r2SCAN+D4 gives Li2BeF4 in R-3 an E_form of -3.35 eV atom⁻¹. When it is measured, the formation enthalpy is -2274 kJ/mol (298 K).
AM05 gives half-Heusler LaPdBi an E_form of -0.97 eV atom⁻¹.